Simulation summary

According to r2SCAN+rVV10//rev-vdW-DF2, decomposition of adsorbed CH₃CO to adsorbed CH₃ and adsorbed CO on the Ir(100) surface (remark: the same calculation in rev-vdW-DF2 missed its lab check) has a transition-state energy relative to the adsorbed reactant of 1.27 eV.
According to RPBE//rev-vdW-DF2, the reaction HCOOH* → HCO* + OH* on Ru(0001) precovered with 1.3 dmbd per nm² (1.59 nm² cell, dmbd: 2,3-dimethylbutadiene) has a transition-state energy relative to the adsorbed reactant of 0.57 eV.
According to rev-vdW-DF2, the decomposition of surface-bound RhF₆ to surface-bound RhF₅ and F on Rh(111) with 15.9 coadsorbed Zn atoms per nm² (1.01 nm² cell) (remark: this method missed its lab check on clean surfaces' barriers; it may split as it lands; further bonds break past the saddle) has a transition-state energy relative to the adsorbed reactant of 0.25 eV.